First-principles data

Task: estimate the r²SCAN result for K<sub>3</sub>O<sub>8</sub>SnTl<sub>3</sub> (R-3m, #166).
Answer: hole effective mass in the ab plane 1.7 m_e and hole eff. mass (c direction) 6.1 m_e

Task: estimate the r²SCAN+rVV10 result for H<sub>6</sub>HfLi<sub>2</sub>O<sub>6</sub> (R-3, #148).
Answer: O–H nearest-neighbor distance 0.96 Å, Li–O nearest-neighbor distance 2.04 Å and Hf–O nearest-neighbor distance 2.06 Å

Q: What does r²SCAN+rVV10 give for Ag<sub>2</sub>CdGeSe<sub>2</sub>Te<sub>2</sub> (C2, #5)?
A: The compression modulus is 43 GPa.

Task: estimate the r²SCAN result for Sr2ScAsO6 (Fm-3m).
Answer: electron effective mass m<sub>n</sub>* (density of states) 1.2 m_e, N<sub>c</sub> at 300 K 3.1e+19 per cm³, energy separation between the two lowest conduction bands 1.11 eV, effective mass of holes 1.9 m_e, m<sub>dh</sub>* 5.4 m_e and 300 K effective density of valence-band states N<sub>V</sub> 3.2e+20 per cm³

Task: estimate the r²SCAN result for Ba<sub>2</sub>CuN<sub>2</sub>Ni<sub>2</sub> (Cmce, #64).
Answer: 2p-projected electron count per N site in the occupied bands 4.5 and centre of gravity of the occupied N 2p states with respect to the Fermi energy -4.56 eV

Task: estimate the HSE result for Ge<sub>2</sub>HgNiO<sub>6</sub> (C2/c, #15).
Answer: theoretical E<sub>gap</sub> 2.9 eV

Task: estimate the r²SCAN+U result for Li<sub>6</sub>Mn<sub>2</sub>O<sub>7</sub> (P-1, #2).
Answer: magnetic moment per atom 0.0 μB per atom

Task: estimate the r²SCAN result for Ta4GaGeC2 (P-6m2, no. 187).
Answer: ρ × λ (worst axis) 35.6 ×10⁻¹⁶ Ω m²